Calculated properties

Q: What does RPBE on r2SCAN geometries give for an excess B atom in non-crystalline Ti42Si8N50 (optimized from starting points in the largest free-volume pockets, avg. over sites) (remark: the same calculation in r2SCAN missed its lab check; a learned potential made the glass; other atoms move most in some hops; some hops don't start from their lowest state; single hops understate the barrier to diffusion)?
A: The smallest single-jump activation barrier is 1.23 eV and the saddle-point solution energy of the lowest-barrier hop vs. bulk B is 1.51 eV.

Task: estimate the r2SCAN+rVV10 result for a short-circuited Mo(110)/wurtzite Al0.67Sc0.33N(0001)/Mo(110) capacitor (8 cation planes thick, ordered alloy with zigzag chains of the rarer cation, bcc Mo strained to fit the film, abrupt single-domain model, with 1/3 N added for each outermost cation at its top interface, polarized toward the top interface, planes counted from the interface that the polarization points away from) (remark: not checked against measurements).
Answer: layer-averaged cation Bader charge (cation layer 7) 2.23 e and layer-averaged cation Bader charge (cation layer 8) 2.12 e